Computed values

We ran ωB97X-D3(BJ) on gaseous CoCp(NMe3)⁺ (quartet, cation of: (cyclopentadienyl)(trimethylamine)cobalt) and found that its Hirshfeld partial charge on cobalt is 0.42 e, its cyclopentadienyl Hirshfeld charge q(Cp) is 0.14 e, its net Hirshfeld charge on the coordinated trimethylamine is 0.43 e, its spin population (Hirshfeld) of the cobalt atom is 2.58, its Hirshfeld spin population on the Cp ligand is 0.35 and its trimethylamine-ligand Hirshfeld spin population is 0.07.